Calculated properties

- PtAuZn₆ (space group #12): DFT-r2SCAN field gradient Vzz (Pt) -10.6 ×10²¹ V/m², field gradient's asymmetry (Pt) 0.50, field gradient Vzz (Au) -10.4 ×10²¹ V/m², field gradient's asymmetry (Au) 0.52, quadrupole coupling size (Au) 137 MHz, highest NQR line (Au) 71.8 MHz
- TlFeOsO6 (space group P312): r2SCAN+U field gradient Vzz (Tl) 0.09 ×10²¹ V/m², field gradient Vzz (Os) 0.05 ×10²¹ V/m², field gradient's asymmetry (Os) 0.00
- Sc₃Au (space group #71): DFT-r2SCAN field gradient Vzz (Au) -15.7 ×10²¹ V/m², field gradient's asymmetry (Au) 0.88, quadrupole coupling size (Au) 208 MHz, highest NQR line (Au) 117 MHz
- Rh₃PtSn₄ (space group #6): DFT-r2SCAN field gradient Vzz (Pt) -22.9 ×10²¹ V/m², field gradient's asymmetry (Pt) 0.06